Calculated properties

- Ti3Rh (space group Cmcm), (001) surface, 8.8 Å film: HSE (remark: doubtful: it includes the strain energy of another functional's geometry) surface formation energy 2.30 J/m²
- (11-20)-oriented NaGeBiTe3 surface (space group No. 156), 4.3 Å thick film: GGA-PBEsol surface formation energy 0.26 J/m²
- (11-20)-oriented Pt3Ag surface (space group No. 166), 6.9 Å thick film: HSE (remark: doubtful: it includes the strain energy of another functional's geometry) surface formation energy 1.68 J/m²
- Sr2CuO2Br (space group R-3m), (11-20) surface, 4.0 Å film: SG4 (remark: doubtful: it includes the strain energy of another functional's geometry) surface formation energy 0.55 J/m²
- (100)-oriented Au3InGaSb surface (space group No. 11), 7.7 Å thick film: HSEsol (remark: doubtful: it includes the strain energy of another functional's geometry) surface formation energy 0.77 J/m²
- (100)-oriented Rb2NiAs2 surface (space group No. 63), 6.8 Å thick film: r²SCAN (remark: doubtful: it includes the strain energy of another functional's geometry) surface formation energy 0.26 J/m²
- (001)-oriented ordered W0.8Mo0.2Si2 surface (space group No. 12), 14.8 Å thick film: r2SCAN+rVV10 (remark: doubtful: it includes the strain energy of another functional's geometry) surface formation energy 2.61 J/m²
- (11-20)-oriented KIrS2 surface (space group No. 164), 3.7 Å thick film: MS-PBEl (remark: doubtful: it includes the strain energy of another functional's geometry) surface formation energy 0.56 J/m²
- (10-10)-oriented La2Rh3Zn surface (space group No. 194), 9.6 Å thick film: GGA-PBEsol surface formation energy 1.44 J/m²
- (100)-oriented FeIr2Ni surface (space group No. 119), 7.3 Å thick film: r²SCAN (remark: doubtful: it includes the strain energy of another functional's geometry) surface formation energy 2.60 J/m²
- (110)-oriented Cs2RbGaF6 surface (space group No. 225), 12.9 Å thick film: MS-B86bl (remark: doubtful: it includes the strain energy of another functional's geometry) surface formation energy 0.24 J/m²
- LaCoSb2 (space group P4/nmm), (100) surface, 6.5 Å film: r²SCAN surface formation energy 0.87 J/m²
- (10-10)-oriented NbV5 surface (space group No. 164), 3.7 Å thick film: PET-OMat-S (machine-learned potential) surface formation energy 2.44 J/m²
- RaAgPoF (space group P4/nmm), (101) surface, 8.4 Å film: HSE surface formation energy 0.36 J/m²
- (10-10)-oriented Ta2NbP3 surface (space group No. 155), 8.2 Å thick film: GGA-PBEsol surface formation energy 2.77 J/m²
- (101)-oriented Nb2Co2In surface (space group No. 127), 4.2 Å thick film: MACE-MPA-0 (machine-learned potential) surface formation energy 2.02 J/m²
- (110)-oriented Cs2KRhCl6 surface (space group No. 225), 14.9 Å thick film: HISS+SOC (remark: doubtful: it includes the strain energy of another functional's geometry) surface formation energy 0.20 J/m²
- (110)-oriented Mg3ZrPt2 surface (space group No. 26), 7.4 Å thick film: HSE (remark: doubtful: it includes the strain energy of another functional's geometry) surface formation energy 1.40 J/m²
- (10-10)-oriented AuAg5 surface (space group No. 189), 12.9 Å thick film: EAM (force field) surface formation energy 1.04 J/m²
- Sr3InO (space group P63/mmc), (10-10) surface, 12.6 Å film: mBEEF (remark: doubtful: it includes the strain energy of another functional's geometry) surface formation energy 0.60 J/m²
- (110)-oriented RhCo surface (space group No. 123), 9.2 Å thick film: GGA-PBEsol surface formation energy 2.76 J/m²
- (100)-oriented FrNa2P surface (space group No. 59), 7.4 Å thick film: PET-MAD-S 1.6 (machine-learned potential) surface formation energy 0.41 J/m²
- Ta2RuCoSi2 (space group R-3m), (11-20) surface, 7.8 Å film: r²SCAN surface formation energy 2.09 J/m²
- TiNi3Zn2 (space group P-3m1), (10-10) surface, 3.5 Å film: r2SCAN+rVV10 surface formation energy 2.27 J/m²
- (010)-oriented Y2FeC2 surface (space group No. 12), 10.0 Å thick film: r2SCAN+rVV10 surface formation energy 1.43 J/m²
- Mg2C3 (dimagnesium tricarbide) (space group No. 12), (010)-oriented surface, 9.3 Å thick film: DFT-LDA (remark: doubtful: it includes the strain energy of another functional's geometry) surface formation energy 0.90 J/m²
- (101)-oriented Ti4NbGe3 surface (space group No. 140), 9.0 Å thick film: PET-OMAD-S (machine-learned potential) surface formation energy 1.86 J/m²
- (001)-oriented ZrPtGa2 surface (space group No. 62), 4.9 Å thick film: HSE12 (remark: doubtful: it includes the strain energy of another functional's geometry) surface formation energy 1.78 J/m²
- (11-20)-oriented BaSrPtGe surface (space group No. 160), 6.6 Å thick film: HSE (remark: doubtful: it includes the strain energy of another functional's geometry) surface formation energy 0.60 J/m²
- (001)-oriented Fe2Pt surface (space group No. 141), 16.9 Å thick film: r²SCAN surface formation energy 2.01 J/m²
- (010)-oriented MoIr5 surface (space group No. 12), 5.8 Å thick film: HSE12+SOC (remark: doubtful: it includes the strain energy of another functional's geometry) surface formation energy 3.63 J/m²
- AuAgIn (space group I4mm), (110) surface, 9.0 Å film: r²SCAN (remark: doubtful: it includes the strain energy of another functional's geometry) surface formation energy 0.56 J/m²